| Formula | Symmetry | System | observed | Method | Remark | Result |
|---|---|---|---|---|---|---|
| LiC6 | P6/mmm | (10-10) surface, 3.7 Å film | - | MACE-MPA-0 (machine-learned potential) | - | surface energy γ 3.50 J/m^2 |
| bcc V | - | (110) surface plane, 16.7-Å-thick slab | V (bcc, Im-3m): mean surface energy 2.5 J/m² | GGA-PBEsol | - | surface energy γ 2.70 J/m^2 |
| Mo2ReS3Se3 | No. 8 | 2D sheet, 2-layer-thick film | - | optB88-vdW | - | theoretical band-gap energy 0.00 eV |
| TiN | - | (001) surface plane, 12.7-Å-thick slab | - | GGA-PBE | - | surface energy γ 1.22 J/m^2 |
| AgInI4 | No. 164 | tellurium at the iodine position (site 3 of 4), 1 out of 24 | - | PBE+D3(BJ) | - | lattice parameter along the a axis 4.220 Å; c-axis length 25.78 Å; average bond length at the dopant site (3 nearest neighbors) 2.930 Å; relative variation of the volume per atom -0.582 % |
| antifluorite Be2B | - | (111) surface plane, 13.2-Å-thick slab | - | GGA-PBEsol | - | electronic density of states near the Fermi level (within about 0.2 eV) 0.373 states/eV per atom |
| Ge2SiC | P3m1 | (11-20) surface, 3.5 Å film | - | r²SCAN | doubtful: it includes the strain energy of another functional's geometry | surface energy γ 0.42 J/m^2 |
| PtPdGe2 | No. 31 | - | - | MACE-MPA-0 (machine-learned potential) | - | cell volume per atom 16.6 Å3/atom |